| Formula | Symmetry | Theory | Remark | Result |
|---|---|---|---|---|
| KAuGe | P213 | r2SCAN meta-GGA | - | shear modulus μ 13 GPa; Young's modulus E 35 GPa |
| Ti3Co2Cu2Sb4 | R3m | r2SCAN meta-GGA | the magnetic order is undecided | maximum local magnetic moment 0.17 μ_B; volume magnetization μ0M 0.02 T; magnitude of the spin polarization at the Fermi level 69 %; FM stabilisation energy against the most favourable competing order 0.0 meV per magnetic atom |